Calculated properties

## CoNi4Zn2Si8 (R-3m)
PBEsol results
formation energy from the elements: -0.44 eV atom⁻¹

## monoclinic CaV$_{2}$O$_{6}$ (calcium vanadium oxide) (#12)
r²SCAN results
formation energy from the elements: -2.82 eV atom⁻¹
experimental value: formation enthalpy -2.683 eV/atom (298 K)

## NbO2 (P21/c)
optB86b-vdW results
formation energy from the elements: -2.71 eV atom⁻¹
experimental value: NbO2 (I41/a): formation enthalpy -812 kJ/mol, or -2.81 eV/atom (298 K)

## monoclinic Ni(ClO$_{3}$)$_{2}$ (#4)
r2SCAN+U results
formation energy from the elements: -0.28 eV atom⁻¹

## monoclinic Pb$_{4}$MgS$_{5}$ (lead magnesium sulfide) (#12)
r2SCAN+rVV10 results
formation energy from the elements: -0.84 eV atom⁻¹

## monoclinic NdHf$_{3}$S$_{6}$ (neodymium hafnium sulfide) (#12)
r2SCAN+rVV10 results
formation energy from the elements: -1.93 eV atom⁻¹

## monoclinic Y$_{3}$AgCuAuTe$_{6}$ (#8)
HSE06 results
formation energy from the elements: -1.07 eV atom⁻¹

## rhombohedral Mg$_{13}$GeO$_{12}$ (#166)
r²SCAN results
formation energy from the elements: -2.72 eV atom⁻¹

## orthorhombic SiPS (#62)
r²SCAN results
formation energy from the elements: -0.39 eV atom⁻¹

## orthorhombic Mg$_{3}$V$_{2}$O$_{8}$ (magnesium vanadium oxide) (#64)
HSE06 results
formation energy from the elements: -2.68 eV atom⁻¹

## trigonal WN$_{2}$H$_{2}$ (#164)
rev-vdW-DF2 results
formation energy from the elements: -0.29 eV atom⁻¹

## Ba4NiO5 (Immm)
r2SCAN+U results
formation energy from the elements: -2.49 eV atom⁻¹